Crystal, Symmetry, Functional, Result
KMgRbSnTe₄, P4₂22, PBEsol, ΔE relative to the I222 configuration 50.81 meV per atom; hole effective mass (harmonic mean over directions) 0.738 mₑ
AlBaInPo₄, P4₂22, SOGGA, ΔE relative to the I222 configuration 1.883 meV per atom